First-principles data

When NiCaGe2 (Cmcm, #63) is calculated with r2SCAN meta-GGA, the reflection dip wavelength λ_dip is 480 nm and the R at the reflectance dip is 37 %.
We ran r²SCAN+rVV10 on Ag2PdGeSe4 (I-4) and found that its reflection dip wavelength λ_dip is 490 nm and its R at the reflectance dip is 20 %.
We ran r2SCAN meta-GGA on BaPt2Zn (R-3m) and found that its reflection dip wavelength λ_dip is 440 nm and its R at the reflectance dip is 40 %.
When ordered CaNi2As0.5P1.5 (P-4m2, #115) is calculated with r2SCAN meta-GGA, the reflection dip wavelength λ_dip is 430 nm and the R at the reflectance dip is 30 %.
We ran r2SCAN meta-GGA on Y2AuB2 (Cmmm) and found that its reflection dip wavelength λ_dip is 390 nm and its R at the reflectance dip is 32 %.
We ran r2SCAN meta-GGA on Rh2Y7Te2 (Imm2, #44) and found that its reflection dip wavelength λ_dip is 530 nm and its R at the reflectance dip is 36 %.
We ran r2SCAN meta-GGA on NiCoYGe2 (I-4m2, #119) and found that its reflection dip wavelength λ_dip is 490 nm and its R at the reflectance dip is 36 %.
When Hg6NaF12 (R-3, #148) is calculated with r2SCAN meta-GGA, the reflection dip wavelength λ_dip is 690 nm and the R at the reflectance dip is 0.0 %.
We ran r2SCAN meta-GGA on Ga2AgRhSc4 (R-3m, #166) and found that its reflection dip wavelength λ_dip is 460 nm and its R at the reflectance dip is 38 %.
When Ga6PtPdBa2 (R-3m, #166) is calculated with r2SCAN meta-GGA, the reflection dip wavelength λ_dip is 510 nm and the R at the reflectance dip is 55 %.
When Ga2Pt4HfSc (P-6m2, #187) is calculated with r2SCAN meta-GGA, the reflection dip wavelength λ_dip is 530 nm and the R at the reflectance dip is 37 %.
We ran r2SCAN meta-GGA on WRhIr (P21/m) and found that its reflection dip wavelength λ_dip is 690 nm and its R at the reflectance dip is 59 %.
We ran r²SCAN+rVV10 on LaSnSe (I4/mmm) and found that its reflection dip wavelength λ_dip is 600 nm and its R at the reflectance dip is 30 %.
We ran r2SCAN meta-GGA on HfGeSe (P4/nmm) and found that its reflection dip wavelength λ_dip is 630 nm and its R at the reflectance dip is 39 %.
When Sc4Pt3Cu (R-3m) is calculated with r2SCAN meta-GGA, the reflection dip wavelength λ_dip is 430 nm and the R at the reflectance dip is 18 %.
We ran r2SCAN meta-GGA on ZrIrCu4 (F-43m) and found that its reflection dip wavelength λ_dip is 690 nm and its R at the reflectance dip is 46 %.